First-principles data

Formula; Symmetry; Theory; Remark; H2 dissociation barrier starting from the gas-phase molecule at the r2SCAN level [eV]
(100)-oriented tetragonal Mg9Ni4Cu5Sb9 surface; I-4m2; r²SCAN; on (100), nearest to Ni; 0.1
(001)-oriented monoclinic Ho3CoI3 surface; P21/m; r²SCAN; on (001), next to Ho; 0.69